Simulation summary

low-density a-InGaZnO$_{4}$ model with ρ = 4.75 g·cm⁻³, O atom (neighbours Ga at 1.80 Å (which has 4 O), Ga at 1.92 Å (4 O), In at 2.24 Å (4 O); 1.96 Å from the defect) at an O vacancy (charge +1; the missing O was bonded to 1 In and 2 Ga; nearest metals In at 1.7 Å, Ga at 1.8 Å, Ga at 2.3 Å, Ga at 3.2 Å and Ga at 3.6 Å) | LAK on r²SCAN geometries (remark: a learned potential made the glass; this form is never the stable one in HSE06) | spin-up minus spin-down s-electron count in the atomic PAW sphere 0.006 electrons | p component of the local spin magnetization in the PAW sphere 0.043 electrons